Computed values

At the hybrid DFT (HSE06) level, the (11-20) surface of HgGa4Sb4Te (R3m) (8.7 Å film) shows a calculated E_g of 1.18 eV.